Calculations on Mg substituting for Si at the C-core basal-plane 90° Shockley partial in SiC (silicon carbide) in P63mc, hexagonal (4H polytype, Burgers vector 1/3⟨1-100⟩, line along ⟨11-20⟩, glide plane (0001), core structure: glide set, with the single-period reconstruction, one defect per 12.3 Å of line) with DFT-r2SCAN (remark: not checked against measurements) yield a core-site defect level (0/-1) above bulk Ev of 1.03 eV, a core-site defect level (-1/-2) above bulk Ev of 1.24 eV, a charge transition level ε(+1/0) in the bulk, relative to the VBM of 0.06 eV, a charge transition level ε(0/-1) in the bulk, relative to the VBM of 0.43 eV and a charge transition level ε(-1/-2) in the bulk, relative to the VBM of 0.89 eV.